Calculated properties

Co<sub>4</sub>Ni intermetallic in R-3m was studied in DFT (PBE), where its anisotropy field B<sub>a</sub> from DFT-PBE equals 0.6 T, its magnetic hardness parameter κ (PBE) equals 0.44, its theoretical maximum magnetic energy product from PBE equals 490 kJ/m³ and its magnetization μ_0M (PBE) equals 1.61 T.
Within DFT (PBE), the lithium manganese iron phosphide LiMn<sub>3</sub>Fe<sub>3</sub>P<sub>4</sub> in P-6m2 is found to have an anisotropy field B<sub>a</sub> from DFT-PBE of 1.1 T, a magnetic hardness parameter κ (PBE) of 0.83, a theoretical maximum magnetic energy product from PBE of 125 kJ/m³ and a magnetization μ_0M (PBE) of 0.79 T.